DFT results

Compound	System	Method	Remark	yi at T_sat(1 Torr)
gaseous InC12H27O3 in the saturated vapor over solid In2(OtBu)6	molecular crystal, space group P-1, 1 formula unit per primitive cell, an ordered model of a disordered crystal	r2SCAN+rVV10//rev-vdW-DF2	the same calculation in rev-vdW-DF2 missed its lab check on differences between like compounds; melting and decomposition are ignored; a very soft mode may overstate the entropy and pressure	3.8e-07